ωB97M(2) with measured sublimation enthalpies gives the reaction 2 MoOF4(g) + B2H6(g) → Mo(s) + MoO2F2(g) + 2 BF3(g) + 3 H2(g) (remark: the same calculation in ωB97M-V missed its lab check) a change in enthalpy on reaction, ΔH, at 298 K of -6.01 eV.

CCSD(T) with measured sublimation enthalpies and rev-vdW-DF2's formation energy of the solid gives the reaction Ni(tmeda)Cl2(g) + 2 SiH4(g) → NiSi(s) + tmeda(g) + SiCl2(g) + 4 H2(g) (tmeda: tetramethylethylenediamine) a change in enthalpy on reaction, ΔH, at 298 K of 0.15 eV.

CCSD(T) with measured sublimation enthalpies and rev-vdW-DF2's formation energy of the solid predicts that the reaction Nb(CH3)3Cl2(g) + 19/2 SiHCl3(g) → NbSi2(s) + 3 SiCl3CH3(g) + 9/2 SiCl4(g) + 3 H2(g) + 7/2 HCl(g) has a change in enthalpy on reaction, ΔH, at 298 K of -2.56 eV.

ωB97M(2) with measured sublimation enthalpies gives the reaction RuF5(g) + 5/2 SiH(CH3)3(g) → Ru(s) + 5/2 SiF(CH3)3(g) + 5/2 HF(g) (remark: the same calculation in ωB97M-V missed its lab check) a change in enthalpy on reaction, ΔH, at 298 K of -9.15 eV.

ωB97M(2) with measured sublimation enthalpies gives the reaction of RhF6 gas with 3 CH3CH2OH gas to form solid rhodium, 3 CH3CHO(g) and 6 HF(g) (remark: the same calculation in ωB97M-V missed its lab check) a change in enthalpy on reaction, ΔH, at 298 K of -7.52 eV.

CCSD(T) with measured sublimation enthalpies and rev-vdW-DF2's formation energy of the solid gives the reaction 3 Ir(CH2CHCH2)3(g) + 10 SiH2I2(g) → Ir3Si5(s) + 5 SiI4(g) + 9 CH3CHCH2(g) + 11/2 H2(g) a change in enthalpy on reaction, ΔH, at 298 K of -11.45 eV.

ωB97M(2) with measured sublimation enthalpies and rev-vdW-DF2's formation energy of the solid predicts that the reaction Ni(iPr-amd)2(g) + 2/3 Si3H8(g) → NiSi2(s) + 2 CH3CH(CH3)NC(CH3)NC(CH3)CH3(g) + 11/3 H2(g) (iPr-amd: N,N'-diisopropylacetamidinate) (remark: the same calculation in ωB97M-V missed its lab check) has a change in enthalpy on reaction, ΔH, at 298 K of -0.75 eV.

CCSD(T) with measured sublimation enthalpies and rev-vdW-DF2's formation energy of the solid gives the reaction Rh(C2H4)2Cp(g) + Al(N(CH3)2)3(g) → RhAl(s) + CpH(g) + 2 CH3NCH2(g) + 2 C2H4(g) + HCN(g) + H2(g) + CH4(g) a change in enthalpy on reaction, ΔH, at 298 K of 1.90 eV.

ωB97M(2) with measured sublimation enthalpies and rev-vdW-DF2's formation energy of the solid predicts that the reaction 2 MoOCl4(g) + 7/6 Si3H8(g) → MoSi2(s) + MoO2Cl2(g) + 3/2 SiCl4(g) + 14/3 H2(g) (remark: the same calculation in ωB97M-V missed its lab check) has a change in enthalpy on reaction, ΔH, at 298 K of -7.50 eV.

ωB97M-V with measured sublimation enthalpies predicts that the reaction Ir(C2H4)2Cp(g) + 1/2 H2(g) → Ir(s) + CpH(g) + 2 C2H4(g) (remark: this method missed its lab check) has a change in enthalpy on reaction, ΔH, at 298 K of 0.06 eV.

CCSD(T) with measured sublimation enthalpies and rev-vdW-DF2's formation energy of the solid predicts that the reaction 3 RhCl(PF3)2(g) + 11/2 SiH3CH3(g) → Rh3Si4(s) + 6 PF3(g) + 3/2 SiCl2(g) + 33/4 H2(g) + 11/2 CH3(g) has a change in enthalpy on reaction, ΔH, at 298 K of 4.49 eV.

ωB97M-V with measured sublimation enthalpies and rev-vdW-DF2's formation energy of the solid predicts that the reaction Ti(N(CH3)2)2Cl2(g) + 3 SiH2Cl2(g) → TiSi2(s) + 2 CH3NCH2(g) + SiCl2(g) + H2(g) + 6 HCl(g) (remark: this method missed its lab check) has a change in enthalpy on reaction, ΔH, at 298 K of 7.67 eV.

ωB97M-V with measured sublimation enthalpies and rev-vdW-DF2's formation energy of the solid predicts that the reaction 3 Mo(C6H6)2(g) + SiH3CH3(g) → Mo3Si(s) + 37/6 C6H6(g) + 5/2 H2(g) (remark: this method missed its lab check) has a change in enthalpy on reaction, ΔH, at 298 K of -7.10 eV.

ωB97M(2) with measured sublimation enthalpies and rev-vdW-DF2's formation energy of the solid predicts that the reaction 2 Ru(acac)3(g) + 15 H2(g) + 3 SiH4(g) → Ru2Si3(s) + 15 C2H4(g) + 12 H2O(g) (acac: acetylacetonate) (remark: the same calculation in ωB97M-V missed its lab check) has a change in enthalpy on reaction, ΔH, at 298 K of -2.74 eV.

CCSD(T) with measured sublimation enthalpies and rev-vdW-DF2's formation energy of the solid predicts that the reaction Ir(C2H4)2Cp(g) + AlCl3(g) + 2 H2(g) → IrAl(s) + CpH(g) + 2 C2H4(g) + 3 HCl(g) has a change in enthalpy on reaction, ΔH, at 298 K of 1.56 eV.

ωB97M(2) with measured sublimation enthalpies and rev-vdW-DF2's formation energy of the solid gives the reaction Ti(CH3CH(CH3)O)4(g) + 3/2 [AlH(CH3)2]2(g) → Al3Ti(s) + 4 CH3C(CH3)O(g) + 3/4 C2H4(g) + 2 H2(g) + 9/2 CH4(g) (remark: the same calculation in ωB97M-V missed its lab check) a change in enthalpy on reaction, ΔH, at 298 K of 4.00 eV.